DFT results

Within r²SCAN, Co3Cu3Te8 (space group R-3m) is found to have a mean density of states in a window of roughly ±0.4 eV centred on E_F of 0.447 states/eV per atom.
Ca2MgAg4Al3 (space group P-4m2) was studied in DFT-LDA, where its mean density of states in a window of roughly ±0.4 eV centred on E_F equals 0.518 states/eV per atom.
Ni4P2Ta (space group P42/mnm) was studied in r²SCAN, where its mean density of states in a window of roughly ±0.4 eV centred on E_F equals 0.622 states/eV per atom.
Within r²SCAN, Ga substituting for Ge in Sn2GeSi9 (space group P3m1) (1 in 4) is found to have a mean density of states in a window of roughly ±0.4 eV centred on E_F of 0.084 states/eV per atom.
Substitutional arsenic on the silicon site (next to 6 Si) in ordered Ge0.125Si0.875 (space group R-3m) (1/28 substitution) was studied in MS2, where its mean density of states in a window of roughly ±0.4 eV centred on E_F equals 0.435 states/eV per atom.
Within HSE, a neutral antimony antisite on the zinc site (site 1 of 2) in GeSb4Zn3 (space group I-42m) (cell size N_atoms = 32) is found to have a mean density of states in a window of roughly ±0.4 eV centred on E_F of 0.329 states/eV per atom.
Within r²SCAN, Ag3Ti (space group Fm-3m) is found to have a mean density of states in a window of roughly ±0.4 eV centred on E_F of 0.801 states/eV per atom.
Cr3Ta4 (space group P6/mmm) was studied in WC, where its mean density of states in a window of roughly ±0.4 eV centred on E_F equals 0.860 states/eV per atom.
Within r2SCAN+rVV10, CuNi4P3Y2 (space group P-4m2) is found to have a mean density of states in a window of roughly ±0.4 eV centred on E_F of 0.512 states/eV per atom.
A neutral Ir vacancy in W2Ru3Ir3 (space group P-6m2) (24-atom cell) was studied in mBEEF, where its mean density of states in a window of roughly ±0.4 eV centred on E_F equals 0.644 states/eV per atom.
A neutral platinum antisite on the gallium site in GaMg4Pt2Si (space group P-6m2) (cell size N_atoms = 32) was studied in GGA-PBEsol (remark: doubtful), where its mean density of states in a window of roughly ±0.4 eV centred on E_F equals 0.282 states/eV per atom.
Within r2SCAN+rVV10, CGe6SiSn4 (space group Cm) is found to have a mean density of states in a window of roughly ±0.4 eV centred on E_F of 0.105 states/eV per atom.